First-principles data

Al1 O6 Y3 (space group R-3, no. 148), (21-34) slab; r2SCAN; surface energy σ: 1.34 J m-2